| compound | symmetry | case | functional | average lattice thermal conductivity at 300 K from the Boltzmann transport equation with a machine-learned potential [W/(m·K)] | largest principal value of the lattice thermal conductivity tensor at 300 K (machine learning interatomic potential, phonon BTE) [W/(m·K)] | lowest directional lattice thermal conductivity at 300 K from the Boltzmann transport equation with a machine-learning interatomic potential [W/(m·K)] | ratio of maximum to minimum directional lattice thermal conductivity at 300 K from the Boltzmann transport equation with a machine learning interatomic potential | average isotopically pure lattice thermal conductivity at 300 K (BTE, machine-learning potential) [W/(m·K)] | average phonon broadening relative to mode frequency at 300 K from the BTE with a machine-learning force field [%] |
|---|---|---|---|---|---|---|---|---|---|
| Sn<sub>2</sub>TiCd<sub>9</sub>Na<sub>6</sub>O<sub>18</sub> | C2 | temperature: 300 | Boltzmann equation in PET-MAD, on a structure that the potential relaxed and DFT didn't | 1.85 | 2.20 | 1.30 | 1.69 | 1.86 | 3.84 |